trigonal Al5InAg3Fe in P3m1, #156; PBE; maximum spin magnetic moment on a single atom: 0.000 Bohr magnetons
IrAl2 in I4/mmm; LDA; formation enthalpy: -0.7 eV atom⁻¹
tetragonal Al3Pd3Sc2 in P-4m2, #115; LDA (remark: doubtful: it includes the strain energy of another functional's geometry); formation enthalpy: -0.7 eV atom⁻¹
InGa3TeSe3 in P3m1, +3.6% shear strain between [1-100] and [11-20]; PBE+D3(BJ) (remark: doubtful: the gap is so narrow that the bands may be inverted); mh* (harmonic average over directions): 0.104 mₑ
orthorhombic Ni3PdFe2Mn2 in Pmmm, #47; MACE-MPA-0 (machine-learned potential); bulk elastic modulus: 152 GPa
Mn2Ti Laves phase, biaxially strained by -1.2% in the (0001) plane; PBE; computed bandgap energy: 0.0 eV
beta1-AlCu3, under an applied pressure of 12 GPa; PBEsol; length of lattice vector a: 5.638 Å; D_calc: 8.067 g/cm3; mean NN distance: 2.441 Å; average Cu-site bond length (8 nearest neighbors): 2.441 Å; vs observed: AlCu3 (Fe3Al type (D0_3), Fm-3m) at ambient pressure: a = 5.832 Å
hexagonal MnTaSi in P-62m, #189; PET-OMat-S (machine-learned potential); formation enthalpy: -0.6 eV atom⁻¹
AuMg3 in P-6m2; WC; density of states within about 0.2 eV of the Fermi energy: 0.326 states/eV per atom; average Fermi velocity: 8.999 10⁵ m/s
rhombohedral AlGa4P5 in R3m, #160; PET-OMat-S+D3(BJ) (machine-learned potential); Voigt–Reuss–Hill shear modulus: 50.11 GPa; Young's modulus (Voigt–Reuss–Hill average): 125.2 GPa; stiffness matrix element C11: 159.5 GPa; stiffness matrix element C12: 50.65 GPa; stiffness matrix element C13: 39.85 GPa; stiffness matrix element C33: 170.0 GPa
bismuth telluride, 2D sheet; PET-OMat-S+D3(BJ) (machine-learned potential) (remark: without LO-TO splitting); ω_max(Γ): 148 cm-1
rhombohedral AsSbSeTe2 in R3m, #160; PBE0@PBE (remark: doubtful: the step to a band edge, which was taken from another method's bands, may not hold here); computed direct gap Eg,dir: 0.560 eV
trigonal Ta2Ti in P-3m1, #164; PET-OMat-S (machine-learned potential); formation enthalpy: 0.0 eV atom⁻¹
zinc-blende HfC in F-43m, +2.4% uniaxial strain along [111]; PW91 (remark: without LO-TO splitting); ω_max(Γ): 538 cm-1
rhombohedral Cr3VSi4 in R3, #146; PET-OMat-S (machine-learned potential); Voigt–Reuss–Hill shear modulus: 103.6 GPa; Young's modulus (Voigt–Reuss–Hill average): 260.1 GPa; stiffness matrix element C11: 314.0 GPa; stiffness matrix element C12: 107.8 GPa; stiffness matrix element C13: 108.4 GPa; stiffness matrix element C33: 321.0 GPa
HfZr2Nb2N5 in R3m; PBE; atomic volume: 12 A^3/atom
YLuTa2O8 in C2, +2% uniaxial strain along [010]; r2SCAN; computed bandgap energy: 4.6 eV
cubic GaIn3N4 in P-43m, #215, biaxially strained by +1.2% in the (110) plane; GFN1-xTB (tight binding); atomic volume: 16 A^3/atom
ThCr2Si2-type SrPd2Sb2 in I4/mmm, +0.75% biaxial strain in the (001) plane; PBEsol; perpendicular strain ε⊥ along the (001) normal: -0.795 %
monoclinic Sn4SSe2Te in C2/m, #12; PBEsol; atomic volume: 27 A^3/atom
14H-silicon carbide, under uniaxial strain of +1.6% in the [11-20] direction; Tersoff (force field); elastic strain energy: 3.982 meV per atom; uniaxial normal stress (compression negative): 7.871 GPa
monoclinic Al3GaN4 in Pm, #6, biaxially strained by -2% in the (010) plane; r2SCAN; lowest zone-centre optic mode frequency (negative when imaginary): 184.7 cm-1; direction-averaged optical dielectric constant: 4.426; polarization-averaged long-wavelength refractive index: 2.104
monoclinic TaHfSe4 in C2/m, #12, biaxially strained by -3% in the (001) plane; LDA; density of states within about 0.2 eV of the Fermi energy: 0.365 states/eV per atom
monoclinic YGa4InN6 in Cm, #8; HSE06@PBE; computed direct gap Eg,dir: 2.365 eV